DFT results

β-Si3N4 (0001) facet functionalized with NH2 at 6.0/nm² and NH at 6.0/nm², surface N atom (bonded to 2 Si, and to Hf of the adsorbate; 1.5 Å below the adsorbate-free surface's top heavy atom) beside the adsorbed product of the step N-H* + HfI4 → N-HfI3* + HI, surface coverage 0.67 nm⁻² / r2SCAN on r2SCAN+rVV10 geometries (remark: the product may have lower forms) / Q_Bader of N (ground state): -2.10 e / final-state Bader charge of N, including the core-hole charge: -1.61 e